Q: What does r2SCAN give for substitutional C_O in the a-HfO$_2$-based stack between TiN(001) electrodes, O excess 5.2 nm⁻² (8.1 Å from the electrode's outer plane at interface 1, in the amorphous HfO2, at a site bonded to 4 Hf, 8.6×10¹³ per cm²) (remark: one site in one model; the defect moves or rebonds away from this site; includes another atom's leaving its site; includes a wider rearrangement of the stack; not checked against measurements)?
A: The formation energy at the electrode Fermi level, referenced to graphite and molecular O$_2$ is 7.72 eV.